DFT results

Formula, Space group, System, Functional, Remark, Result
hydrogenated amorphous silicon carbonitride (SiCN:H) with 39% H (modelled as Si36N22C28H54), -, "reaction Si-H + HCl → Si-Cl + H2 of one molecule with one Si-H bond, mean over 3 typical bonds", rev-vdW-DF2 on r2SCAN+rVV10 geometries, "barely checked against measurements; the glass is a bond-switching model; probably about 0.2 eV too low, to judge by coupled cluster on molecules", E(TS) − E(free molecule) − E(empty glass) 1.00 eV; E_act with respect to the molecule's most favorable state next to the bond 1.43 eV
"amorphous mixed oxide of indium, gallium and zinc in the atomic proportions 5:1:6", -, "O atom (of a hydroxyl; neighbours Zn at 2.03 Å (which has 4 O), Ga at 2.08 Å (5 O), In at 2.51 Å (5 O); H at 0.978 Å; 0.98 Å from the defect) at interstitial H (charge -1; as a hydroxyl; nearest metals Zn at 2.4 Å, Ga at 2.5 Å, Zn at 2.6 Å, In at 2.8 Å and In at 3.0 Å)", LAK on r2SCAN geometries, "such values missed their lab check; a learned potential made the glass; it may ionize in a larger cell; metals trap two of the electrons, and in HSE06 such forms are almost never as stable as charge +1", ¹⁷O quadrupolar coupling constant C_Q -6.54 MHz; EFG asymmetry parameter η 0.36
reaction Al(N(CH3)2)(iPr-amd)* → Al(N(CH3)2)* + iPr-amd* on Al/Co-terminated CoAl(110), -, "iPr-amd: N,N'-diisopropylacetamidinate", harmonic transition-state theory on rev-vdW-DF2, this method missed its lab check on barriers; the program warned about an electronic state, "log10 of the rate constant of the forward reaction in s⁻¹ at 200 °C 2.1; log10 of the rate constant of the forward reaction in s⁻¹ at 300 °C 4.0; log10 of the rate constant of the forward reaction in s⁻¹ at 400 °C 5.2; log₁₀(k_−1/s⁻¹), reverse step, per site with θ = 1 for each reacting adsorbate, T = 300 °C 7.2"
quartz (silica), P3221, "S-H pair (S_O–H_i), charge -1, atom: O with 2 Si at 1.58 to 1.64 Å, 2.2 Å from the defect", HSE06 ΔSCF on r2SCAN geometries, such values missed their lab check, O 1s core-level binding energy shift from the defect-free crystal -1.83 eV
anatase-phase TiO2 in which hafnium replaces 1 of the titanium atoms in 8 formula units, -, "(101) film at 0% biaxial strain, space group P-42m, the ideal anatase cell's axes, single domain at 0 K and fixed strain", DFT (PBEsol), the same calculation in r2SCAN+rVV10 missed its lab check, out-of-plane dielectric constant between fields of ±1 MV/cm 70.7; induced OOP polarization at 1 MV/cm (dielectrically stiffer sense) 6.02 μC/cm²; out-of-plane Wst at 1 MV/cm (stiffer field polarity) 2.85 J/cm³
"Si0.5Ge0.5(100)-(2×1), with one F on each dimer atom", -, "etch step (*Si)2(*SiF)GeF + HF(g) → (*Si)2GeF2 + *SiHF (HF breaking the Ge-Si dimer bond), at a site where one Ge atom starts bonded to F at 1.74, Si at 2.40, Si at 2.41, Si at 2.46 Å, 1.22 nm² cell", transition-state theory on ωB97M-V//r2SCAN+rVV10, r2SCAN+rVV10 missed its lab check on barriers; one random arrangement of the alloy, "log10 of the pseudo-first-order rate constant in s⁻¹ per free site, from the gas at 1 Torr and 25 °C -18.4; log10 of the pseudo-first-order rate constant in s⁻¹ per free site, from the gas at 1 Torr and 250 °C -9.2; log10 of the pseudo-first-order rate constant in s⁻¹ per free site, from the gas at 1 Torr and 600 °C -4.2; log10 of the unimolecular rate constant in s⁻¹ at 25 °C, adsorbed state to transition state -14.9; log10 of the unimolecular rate constant in s⁻¹ at 250 °C, adsorbed state to transition state -2.9; log10 of the unimolecular rate constant in s⁻¹ at 600 °C, adsorbed state to transition state 3.4"
diplatinum silicide, I4/mmm, "in tension along [110], other stresses relaxed", r2SCAN meta-GGA, not checked against measurements; the crystal gives way abruptly, engineering strain corresponding to the ideal tensile strength 2.1 %
gas-phase reaction Fe(C6H6)(C4H6) → Fe(C6H6) + butadiene, -, C4H6: butadiene, ωB97M-V//PBE0-D3(BJ), not checked against measurements; the functionals disagree widely; spin-contaminated, BDE at 298 K 208.6 kJ mol⁻¹; Gibbs energy change on reaction at 298 K and 1 bar 150 kJ mol⁻¹; Gibbs energy change on reaction at 500 K and 1 bar 109 kJ mol⁻¹; Gibbs energy change on reaction at 700 K and 1 bar 68 kJ mol⁻¹
"aqueous conversion of [Pb(C2O4)(H2O)2] (distorted seesaw, singlet, ligand bound by 2 carboxyl O) to [Pb(C2O4)(H2O)3] (square pyramidal, singlet, ligand bound by 2 carboxyl O)", -, "balanced by liquid water; ligand, in any protonation state: oxalate", r2SCAN-D4/SMD//B3LYP-D4 with no outer waters, not checked against measurements, ΔG°(25 °C) 3.1 kJ mol⁻¹
aluminum arsenide, -, "Sb dopant on an Al site (Sb_Al), neutral, 1e20 defects/cm³", r2SCAN + T-matrix and Boltzmann transport, this method missed its lab check, reduction in lattice thermal conductivity at room temperature 77 %; increase in inverse thermal conductivity at room temperature 33 m K/kW
gas-phase reaction InH2(iBu) → InH + isobutane, -, -, transition-state theory on ωB97M-V//PBE0-D3(BJ), "not checked against measurements; unsure, as CCSD(T) disagrees", log10 k∞ (s⁻¹) at 200 °C -12.1; log10 k∞ (s⁻¹) at 300 °C -7.7; log10 k∞ (s⁻¹) at 400 °C -4.5
gas-phase ligand-exchange reaction TiF4 + SiH(CH3)3 → TiHF3 + SiF(CH3)3, -, -, ωB97M-V//ωB97X-D3(BJ), -, "transmission coefficient κ (Eckart tunneling, highest TS, 100 °C) 1; transmission coefficient κ (Eckart tunneling, highest TS, 200 °C) 1; transmission coefficient κ (Eckart tunneling, highest TS, 300 °C) 1; transmission coefficient κ (Eckart tunneling, highest TS, 400 °C) 1"
"SiBCN (amorphous, 8 at% H, model formula Si28B24N54C8H10)", -, "reaction B-N + NH3 → B-NH2 + H-N of one molecule with one B-N bond, at one 1.45 Å bond picked as typical, with the attacked B bonded to 2 N and 1 C, and the leaving N to 1 B and 2 Si at angles of 104° and 116° to the bond, in the product", r2SCAN+rVV10, the glass is a bond-switching model; other bonds change too; the attacked bond doesn't fully break, internuclear distance r between the attacked boron and the leaving nitrogen 1.61 Å; d(B–N) between the attacked atom and the N from the molecule 1.61 Å; d(N_molecule–H_transferred) 3.33 Å; d(N_leaving–H_transferred) 1.03 Å
a Si dangling bond (backed by two Ge and one O) near the interface of HfO2/SiO2 on Si0.75Ge0.25(001) strained to Si, -, "0.4 Å into the Si0.75Ge0.25 from interface 4, the lower (001) face of Si0.75Ge0.25 against SiO2, total charge 0, reaction: among the atoms of Si-H + HCl, a step that breaks Si-H, O-H and Hf-Cl and forms Si-Cl and H-H", r2SCAN + transition-state theory with a kT/h prefactor, one path at one site in one model; a more direct path may be much lower; the products have a lower arrangement; not checked against measurements, common logarithm of the zero-point-corrected back-reaction rate in s⁻¹ at 125 °C 0.9; common logarithm of the zero-point-corrected back-reaction rate in s⁻¹ at 400 °C 6.1
Pd13Tl9, P-3m1, r2SCAN structure, r2SCAN meta-GGA, -, areal ballistic conductance for transport normal to the (0001) plane 0.303 ×10¹⁵ S/m²; areal ballistic conductance for transport normal to the (10-10) plane 0.290 ×10¹⁵ S/m²; areal ballistic conductance for transport normal to the (11-20) plane 0.287 ×10¹⁵ S/m²; areal ballistic conductance for transport normal to the (10-11) plane 0.304 ×10¹⁵ S/m²
amorphous Al2O3 with 7.2 OH per nm², -, "reaction O-H* + MoCl5 → O-MoCl4* + HCl at a full inhibitor layer of bis(dimethylamino)dimethylsilane (bound by SiMe2(NMe2)2 + H* → SiC4H12N* + C2H7N; 1.8 per nm²), 1.11 nm² cell, gas at 10 Pa", transition-state theory on rev-vdW-DF2//r2SCAN+rVV10, "not checked against measurements; from a constrained structure, not a true saddle; one patch of a glass that a learned potential made; the slab has a lower form; the top may be a constrained point on the way into the layer; with estimated vibrations", "log10 of the net turnover frequency in s⁻¹ at 250 °C, neglecting competing reactions 0.5; log10 of the net turnover frequency in s⁻¹ at 400 °C, neglecting competing reactions 0.2; log10 of the net turnover frequency in s⁻¹ at 550 °C, neglecting competing reactions 0.1"
the aqueous cleavage of the Si-N bond of Si(NHSiH3)(NH2)2-NHSiH3 (a cluster model of silicon nitride) by HF with H3O⁺, -, "3 further explicit waters, etchant at 1 mol/L, its parts already together, associative path", LC-ωPBE-D3(BJ)/SMD//B3LYP-D4, this method missed its lab check, "G(reactant complex) − G(separated reactants) at 25 °C -34.6 kJ mol⁻¹; Gibbs free energy of the first transition state (Si-F bond formation) relative to the separated reactants at 25 °C -16.1 kJ mol⁻¹; ΔG of the first intermediate (adduct) vs. separated reactants at 25 °C -105.6 kJ mol⁻¹; ΔG(separated reactants → transition state 2) for forming the Si–O bond at 25 °C -58.3 kJ mol⁻¹; second-intermediate free energy referenced to the free reactants (adduct, 25 °C) -89.6 kJ mol⁻¹; G_rel of the 3rd intermediate (adduct, T = 25 °C, zero at isolated reactants) -65.5 kJ mol⁻¹"
amorphous In-Zn mixed oxide with a molar In-to-Zn ratio of 1:5, -, "In atom (bonded to 5 O; 3.56 Å from the defect) at an O vacancy holding two H (charge +2; as one H on metal and a hydroxyl; the missing O was bonded to 3 In; nearest metals In at 2.1 Å, In at 2.2 Å, In at 2.9 Å, Zn at 3.5 Å and In at 3.6 Å)", HSE06 on r2SCAN geometries, "such values missed their lab check, which had only other elements; a learned potential made the glass; the sign means little, as η is near 1", ¹¹⁵In NMR quadrupolar coupling parameter C_Q -163 MHz
vacuum-separated ZrO2 (010) slab containing 6 cation layers and constructed from the monoclinic structure (space group P21/c), -, with 2 × (O added as a peroxide) on each face per 27 Å² cell, HSE06 on r2SCAN+rVV10 geometries, not checked against measurements; the k-mesh can miss a band edge, "electron affinity from the bulk CBM, averaged over both surfaces 3.77 eV"
clean Pd(111), -, "reaction SiMe3(NMe2) → SiMe3* + NMe2* (dissociative adsorption), 1.05 nm² cell", r2SCAN+rVV10, r2SCAN+rVV10's magnetism here may be an artefact, "ZPE correction to the activation barrier, relative to the adsorbed state -0.04 eV; difference in zero-point energy between the transition state and the separated reactants -0.06 eV; ZPE contribution to the adsorption energy of the precursor state before reaction -0.02 eV; change in zero-point energy from the separated reactants to the product -0.06 eV"
gas-phase ion-pair formation e⁻ + RhCp(NMe3) → Rh(NMe3)⁺ + Cp⁻ + e⁻, -, -, r2SCAN-D4//ωB97X-D3(BJ), not checked against measurements; a ground state's spin is unsure, thermodynamic threshold energy at 0 K 7.52 eV
the reaction Co(PF3)2* → Co(PF3)* + PF3* on Si-terminated CoSi2(111), -, -, harmonic transition-state theory on rev-vdW-DF2, this method missed its lab check on barriers, "log10 of the rate constant of the forward reaction in s⁻¹ at 200 °C 4.2; log10 of the rate constant of the forward reaction in s⁻¹ at 300 °C 5.7; log10 of the rate constant of the forward reaction in s⁻¹ at 400 °C 6.7; log₁₀(k_−1/s⁻¹), reverse step, per site with θ = 1 for each reacting adsorbate, T = 300 °C -0.7"
"transfer of the cyclic CCHCHCHCH ligand from adsorbed Mo(cyclo[CCHCHCHCH])(CH2CHCH2)(CO)2 to the Mo(111) surface, giving Mo(CH2CHCH2)(CO)2* and cyclo[CCHCHCHCH]*", -, -, RPBE//rev-vdW-DF2, "the saddle has no imaginary mode on a rigid slab; the barrier may be far too high, as the path may not begin at the reactant's lowest pose", activation barrier relative to the adsorbed reactant 0.58 eV
"H2S adsorbed on GaN(10-10), with one F on each top Ga and one H on each top N", -, "coverage 1.01 per nm², intact", r2SCAN+rVV10, -, net QTAIM charge of the adsorbate 0.06 e; adsorbate-induced shift of the vacuum level -0.20 eV
"2L H-MoTe2 (parallel, AbA BcB)", -, "at -1% biaxial strain, sites lettered from the bottom, anions in capitals", rev-vdW-DF2, not checked against measurements; sensitive to the choice of valence shells, spacing of the atomic planes bounding the van der Waals gap 3.465 Å
SiBr2I2⁺(g) dissociating from its rearranged geometry to SiBr2I(g) and I⁺(g), -, -, ωB97M-V//ωB97X-D3(BJ), not checked against measurements, fragmentation energy at 0 K 3.87 eV
gas-phase reaction Se(SMe)2 → Se(SMe) + SMe, -, -, ωB97M(2)//PBE0-D3(BJ), not checked against measurements, BDE at 298 K 209.5 kJ mol⁻¹
monoclinic HfO2, P21/c, "W on Hf's site next to interstitial O, charge 0, atom: W with 8 O at 1.88 to 2.47 Å, part of the defect", r2SCAN ΔSCF, "such values missed their lab check, which had only other elements", "W 4f binding energy minus that of tungsten substituting for hafnium in charge state +2 -0.81 eV; W 4f BE shift due to initial-state effects, relative to the W-on-Hf defect at q = +2 -0.76 eV; W 4f XPS shift due to final-state effects (referenced to tungsten substituting for hafnium in the +2 charge state) -0.05 eV"
CO adsorbate on a clean MgO(100) substrate, -, "coverage 0.71 per nm², intact", RPBE-D3//r2SCAN+rVV10, -, Ead (negative values indicate attraction to the surface) -0.24 eV
beta-silicon nitride, -, "C-P pair (C_Si–P_Si), charge -3, C1 symmetry, local vibrational mode: the 3rd highest of 5 found about its light atoms, in a phonon gap", r2SCAN meta-GGA, "the defect has a further local mode, which wasn't calculated; further local modes may be missing", fraction of the mode's kinetic energy on one N atom 1.54 Å from the defect C atom 0.15; proportion of the vibrational mode's kinetic energy localised on the carbon of the defect 0.14; fraction of the mode's kinetic energy on one N atom 1.50 Å from the defect C atom 0.13; kinetic energy fraction of the mode localized on a Si neighbor at 1.91 Å from the defect C 0.13; kinetic energy fraction of the mode localized on a Si atom near the defect 0.04; fraction of the mode's kinetic energy on one N atom 1.71 Å from the defect P atom 0.04
the gas-phase ion-pair formation e⁻ + HfF2(NMe2)2 → HfF2(NMe2)⁺ + NMe2⁻ + e⁻, -, -, ωB97M-V//ωB97X-D3(BJ), not checked against measurements, thermodynamic threshold energy at 0 K 10.38 eV
underdense amorphous InGaZnO4 of density 5.24 g/cm³, -, "O atom (bonded to 2 In and 1 Zn; to 2 In, 1 Ga and 1 Zn without the defect; 3.37 Å from the defect) at an O vacancy holding one H (charge +1; as H on metal; the missing O was bonded to 2 Ga and 1 Zn; nearest metals Ga at 1.8 Å, Ga at 2.1 Å, Zn at 2.7 Å, In at 3.6 Å and In at 3.9 Å)", r2SCAN meta-GGA, "not checked against measurements; a learned potential made the glass; without the cell's charged background, about 0.2 eV higher per unit of positive charge; with the core hole its sign may differ", O 1s BE shift (initial state only) vs. mean O BE of the defect-free film -0.51 eV; change in the atom's initial-state O 1s binding energy on introducing the defect -0.52 eV